B1 C1 Co1 Sc1 (Pmm2), (1,1) superlattice by DFT (PBEsol) → average distance between each B atom and its closest neighbour 1.622 Å